Within r2SCAN meta-GGA, Mn₂PdTe₄ (C2/m) is found to have a cell volume per atom of 25 Å^3/atom.
Cu₃NiO(PO₄)₂ (P2₁/c) was studied in r2SCAN+U, where its cell volume per atom equals 11 Å^3/atom.
Within r2SCAN meta-GGA, Sc₂Se₂S (C2/m) is found to have a cell volume per atom of 24 Å^3/atom.
BaSr₃Ag (P2₁/m) was studied in r2SCAN meta-GGA, where its cell volume per atom equals 49 Å^3/atom.